Compound  Symmetry  System  Theory  Result
Mo3S4Te4Ti  P3m1  under uniaxial strain of +1% in the [11-20] direction, other dimensions fixed  HSE06+D3(BJ)  average DOS within approximately ±0.4 eV of the Fermi level 0.188 states/eV per atom; energy difference ΔE with respect to the unstrained lattice 0.935 meV per atom; longitudinal stress in uniaxial tension (+) or compression (−) 1.632 GPa
AgLuPd2  C2/m  -  PBEsol  average DOS within approximately ±0.4 eV of the Fermi level 0.388 states/eV per atom
GeLa3Se2  C2/m  -  r2SCAN  average DOS within approximately ±0.4 eV of the Fermi level 0.357 states/eV per atom
B2O4Pd  C2/c  in the ZnB2O4 lattice  vdW-DF2  average DOS within approximately ±0.4 eV of the Fermi level 0.339 states/eV per atom